When monoclinic KTe3 [C2/m] is calculated with vdW-DF-cx (remark: doubtful: it includes the strain energy of another functional's geometry), the formation energy is -0.40 eV per atom.

When trigonal LaZrNbO6 [P-31c] is calculated with HSE06, the formation energy is -3.32 eV per atom.

We ran optPBE-vdW on orthorhombic ordered Hg0.8Cd0.2Se0.8Te0.2 [Imm2] and found that its formation energy is -0.18 eV per atom.

When orthorhombic CaCd [Pnma] is calculated with TPSS (remark: doubtful: it includes the strain energy of another functional's geometry), the formation energy is -0.28 eV per atom.

We ran SevenNet-0 (machine-learned potential) on rhombohedral Mn2Co5 [R-3m] and found that its formation energy is -0.08 eV per atom.

When monoclinic Mg2SbN3 [C2/c] is calculated with SevenNet-l3i5 (machine-learned potential), the formation energy is -0.43 eV per atom.

When rhombohedral Ge5Si2C7 [R3m] is calculated with r2SCAN+rVV10, the formation energy is 0.59 eV per atom.

When trigonal ordered Sr0.25Ca0.75Au [P3m1] is calculated with PBEsol, the formation energy is -0.54 eV per atom.

When orthorhombic Sc2TaCo2 [Cmmm] is calculated with r²SCAN, the formation energy is -0.08 eV per atom.

We ran r²SCAN on orthorhombic MnAl2Ge [Cmcm] (spins ferromagnetic) (remark: doubtful) and found that its formation energy is -0.08 eV per atom.

We ran LDA on trigonal CoCu [P-3m1] and found that its formation energy is 0.05 eV per atom.

When TaCrW2C3 [R3m] is calculated with r²SCAN, the formation energy is -0.08 eV per atom.

When C14H4Te12 [P21] is calculated with rVV10, the formation energy is 0.62 eV per atom.

When tetragonal Mn2AlPt [P4/mmm] is calculated with r²SCAN (remark: not the ground state), the formation energy is -0.62 eV per atom.

When CaCo2P2 [I4/mmm] is calculated with r²SCAN, the formation energy is -0.86 eV per atom.

When monoclinic ordered Sb2Se0.5S0.5Te2 [Pm] is calculated with r2SCAN+rVV10 (remark: doubtful: it includes the strain energy of another functional's geometry), the formation energy is -0.15 eV per atom.

When monoclinic ordered Ru3Al2.5Ga1.5 [Pm] is calculated with HSE06 (remark: doubtful: it includes the strain energy of another functional's geometry), the formation energy is -0.55 eV per atom.

We ran MACE-MPA-0 (machine-learned potential) on rhombohedral HfZr4CN4 [R3m] and found that its formation energy is -1.62 eV per atom.

We ran r2SCAN-L on rhombohedral NbPt [R-3m] and found that its formation energy is -0.33 eV per atom.

We ran r²SCAN on Cd3SnPbSe5 [R3m] and found that its formation energy is -0.60 eV per atom.

When rhombohedral Li3NbSeTe3 [R3m] is calculated with r²SCAN, the formation energy is -0.91 eV per atom.

When orthorhombic Ru5Ga3 [Cmmm] is calculated with PBEsol, the formation energy is -0.12 eV per atom.

We ran PBEsol on Mn4PAs3 [Pm] and found that its formation energy is -0.41 eV per atom.

When trigonal InGa5P2As4 [P3m1] is calculated with PBEsol, the formation energy is -0.28 eV per atom.